At the ωB97M-V/C-PCM//B3LYP-D4 with no outer waters and a literature proton hydration energy level, the aqueous half-reaction [WOF2(OH)2]⁻ + H2O + e⁻ ⇌ [WF2(OH)4]²⁻ (remark: the same calculation in ωB97M-V/SMD missed its lab check) shows a standard reduction potential E° versus the standard hydrogen electrode of -1.68 V.
According to ωB97M-V/SMD//B3LYP-D4 with no outer waters, the aqueous half-reaction [WOF3(OH)(H2O)]⁻ + H⁺ + e⁻ → [WF3(OH)2(H2O)]⁻ (remark: this method missed its lab check; the method's mean absolute error on like measurements is 0.49 V; a species may have a lower form) has a standard reduction potential E° versus the standard hydrogen electrode of -0.99 V.
According to ωB97M-V/C-PCM//B3LYP-D4 with no outer waters, aqueous [TiCl(OH)4]⁻ + H2O + H⁺ + e⁻ → [TiCl(OH)3(H2O)2]⁻ (remark: the same calculation in ωB97M-V/SMD missed its lab check) has a standard reduction potential E° versus the standard hydrogen electrode of -0.62 V.
At the PBE0-D3(BJ)/SMD//B3LYP-D4 with no outer waters and a literature proton hydration energy level, the aqueous half-reaction [Ru(NH3)4(H2O)2]⁴⁺ + e⁻ ⇌ [Ru(NH3)4(H2O)2]³⁺ (remark: the same calculation in ωB97M-V/SMD missed its lab check; the method's mean absolute error on like measurements is 0.38 V) shows a standard reduction potential E° versus the standard hydrogen electrode of 2.59 V.
According to PBE0-D3(BJ)/SMD//B3LYP-D4 with 12 explicit outer waters, the aqueous half-reaction [VO3F]²⁻ + H2O + H⁺ + e⁻ ⇌ [VOF(OH)3]²⁻ (remark: the method's mean absolute error on like measurements is 0.19 V) has a standard reduction potential E° versus the standard hydrogen electrode of 0.40 V.
According to PBE0-D3(BJ)/SMD//B3LYP-D4 with no outer waters, aqueous [WOF(OH)3]⁻ + H2O + H⁺ + e⁻ → [WF(OH)4(H2O)]⁻ (remark: the same calculation in ωB97M-V/SMD missed its lab check; the method's mean absolute error on like measurements is 0.38 V) has a standard reduction potential E° versus the standard hydrogen electrode of -1.32 V.
At the ωB97M-V/SMD//B3LYP-D4 with no outer waters and a literature proton hydration energy level, the reduction half-reaction of [Cu(H2PO2)(H2O)5]⁺ in aqueous solution, [Cu(H2PO2)(H2O)5]⁺ + e⁻ → [Cu(H2PO2)(H2O)2] + 3 H2O (ligand, in any protonation state: hypophosphite) (remark: this method missed its lab check; the method's mean absolute error on like measurements is 0.49 V) shows a standard reduction potential E° versus the standard hydrogen electrode of 0.60 V.
At the PBE0-D3(BJ)/SMD//B3LYP-D4 with no outer waters level, the aqueous half-reaction [As(C6H4O2)(OH)4]⁻ + 2 H⁺ + 2 e⁻ ⇌ [AsO(C6H4O2)]⁻ + 3 H2O (ligand, in any protonation state: catecholate) (remark: the same calculation in ωB97M-V/SMD missed its lab check; the method's mean absolute error on like measurements is 0.38 V) shows a standard reduction potential E° versus the standard hydrogen electrode of 0.48 V.
At the r²SCAN-D4/SMD//B3LYP-D4 with no outer waters and a literature proton hydration energy level, the aqueous half-reaction [Cu(C6H4O2)2]²⁻ + e⁻ ⇌ [Cu(C6H4O2)2]³⁻ (ligand, in any protonation state: catecholate) (remark: the same calculation in ωB97M-V/SMD missed its lab check; the method's mean absolute error on like measurements is 0.26 V) shows a standard reduction potential E° versus the standard hydrogen electrode of -1.61 V.
According to r²SCAN-D4/SMD//B3LYP-D4 with 12 explicit outer waters, the aqueous half-reaction [Cu(NH3)3(H2O)3]³⁺ + e⁻ ⇌ [Cu(NH3)3(H2O)2]²⁺ + H2O (remark: the method's mean absolute error on like measurements is 0.30 V) has a standard reduction potential E° versus the standard hydrogen electrode of 1.74 V.
At the PBE0-D3(BJ)/SMD//B3LYP-D4 with 12 explicit outer waters level, the aqueous [As(C2O4)(OH)4]⁻/[As(C2O4)(OH)2]⁻ redox couple (reduction consumes 2 H⁺ and 2 e⁻ and releases 2 H2O) (ligand, in any protonation state: oxalate) (remark: the method's mean absolute error on like measurements is 0.19 V) shows a standard reduction potential E° versus the standard hydrogen electrode of 0.55 V.
According to r²SCAN-D4/SMD//B3LYP-D4 with 12 explicit outer waters, the aqueous half-reaction [TiF(OH)4(H2O)]⁻ + e⁻ ⇌ [TiF(OH)4]²⁻ + H2O (remark: the method's mean absolute error on like measurements is 0.30 V) has a standard reduction potential E° versus the standard hydrogen electrode of -1.53 V.
According to r²SCAN-D4/SMD//B3LYP-D4 with no outer waters and a literature proton hydration energy, the aqueous half-reaction [As(C6H4O2)(OH)4]⁻ + 2 e⁻ ⇌ [AsO2(C6H4O2)]³⁻ + 2 H2O (ligand, in any protonation state: catecholate) (remark: the same calculation in ωB97M-V/SMD missed its lab check; the method's mean absolute error on like measurements is 0.26 V) has a standard reduction potential E° versus the standard hydrogen electrode of -0.97 V.
At the ωB97M-V/SMD//B3LYP-D4 with no outer waters and a literature proton hydration energy level, the [WOCl(OH)2(H2O)2]/[WCl(OH)4(H2O)]⁻ redox pair in water (remark: this method missed its lab check; the method's mean absolute error on like measurements is 0.49 V) shows a standard reduction potential E° versus the standard hydrogen electrode of -0.89 V.
According to ωB97M-V/SMD//B3LYP-D4 with 12 explicit outer waters, the aqueous half-reaction [VOF3(OH)(H2O)]⁻ + e⁻ ⇌ [VOF3(OH)]²⁻ + H2O (remark: the method's mean absolute error on like measurements is 0.19 V) has a standard reduction potential E° versus the standard hydrogen electrode of 0.93 V.
At the DLPNO-CCSD(T)/CBS//B3LYP-D4 plus ωB97M-V/SMD solvation with no outer waters level, the aqueous [Sn(C2O4)(OH)3(H2O)]⁻/[Sn(C2O4)(OH)]⁻ redox couple (reduction consumes 2 H⁺ and 2 e⁻ and releases 3 H2O) (ligand, in any protonation state: oxalate) (remark: the same calculation in ωB97M-V/SMD missed its lab check; the method's mean absolute error on like measurements is 0.29 V) shows a standard reduction potential E° versus the standard hydrogen electrode of 0.27 V.
According to r²SCAN-D4/SMD//B3LYP-D4 with 12 explicit outer waters, the aqueous half-reaction [PtCl2(OH)2(H2O)2] + 2 e⁻ ⇌ [PtCl2(OH)2]²⁻ + 2 H2O (remark: the method's mean absolute error on like measurements is 0.30 V) has a standard reduction potential E° versus the standard hydrogen electrode of 0.53 V.
At the PBE0-D3(BJ)/SMD//B3LYP-D4 with no outer waters and a literature proton hydration energy level, the half-cell reaction [Cu(H2O2)(O2)(H2O)4]⁺(aq) + e⁻ ⇌ [Cu(HO2)2(H2O)3](aq) + H2O in water (ligand, in any protonation state: peroxide) (remark: the same calculation in ωB97M-V/SMD missed its lab check; the method's mean absolute error on like measurements is 0.38 V; a ligand is largely a radical, so the oxidation state is only formal) shows a standard reduction potential E° versus the standard hydrogen electrode of 0.44 V.
At the ωB97M-V/C-PCM//B3LYP-D4 with no outer waters and a literature proton hydration energy level, the aqueous half-reaction [VOF(OH)2] + H2O + e⁻ ⇌ [VOF(OH)2(H2O)]⁻ (remark: the same calculation in ωB97M-V/SMD missed its lab check) shows a standard reduction potential E° versus the standard hydrogen electrode of 0.48 V.
According to LC-ωPBE-D3(BJ)/SMD//B3LYP-D4 with no outer waters, the aqueous half-reaction [VF5(OH)]⁻ + H⁺ + e⁻ → [VF5(H2O)]⁻ (remark: the same calculation in ωB97M-V/SMD missed its lab check; the method's mean absolute error on like measurements is 0.44 V) has a standard reduction potential E° versus the standard hydrogen electrode of 2.12 V.
At the PBE0-D3(BJ)/SMD//B3LYP-D4 with no outer waters and a literature proton hydration energy level, the aqueous half-reaction [Ru(C10H12N2O8)(H2O)]⁻ + e⁻ ⇌ [Ru(C10H12N2O8)(H2O)]²⁻ (ligand, in any protonation state: ethylenediaminetetraacetate) (remark: the same calculation in ωB97M-V/SMD missed its lab check; the method's mean absolute error on like measurements is 0.38 V) shows a standard reduction potential E° versus the standard hydrogen electrode of -0.49 V.
At the r²SCAN-D4/SMD//B3LYP-D4 with no outer waters level, the half-cell reaction [AsO2(C2O4)(OH)]²⁻(aq) + 2 H⁺(aq) + 2 e⁻ ⇌ [AsO(C2O4)(OH)]²⁻(aq) + H2O in water (ligand, in any protonation state: oxalate) (remark: the same calculation in ωB97M-V/SMD missed its lab check; the method's mean absolute error on like measurements is 0.26 V) shows a standard reduction potential E° versus the standard hydrogen electrode of 0.37 V.
According to r²SCAN-D4/SMD//B3LYP-D4 with no outer waters and a literature proton hydration energy, the [WO2F2(H2O)2]/[WOF2(OH)2]⁻ + H2O couple in water (remark: the same calculation in ωB97M-V/SMD missed its lab check; the method's mean absolute error on like measurements is 0.26 V) has a standard reduction potential E° versus the standard hydrogen electrode of -0.81 V.
According to r²SCAN-D4/SMD//B3LYP-D4 with 12 explicit outer waters, the aqueous half-reaction [MoO2Cl2(OH)(H2O)]⁻ + e⁻ ⇌ [MoOCl2(OH)3]²⁻ (remark: the method's mean absolute error on like measurements is 0.30 V) has a standard reduction potential E° versus the standard hydrogen electrode of -0.26 V.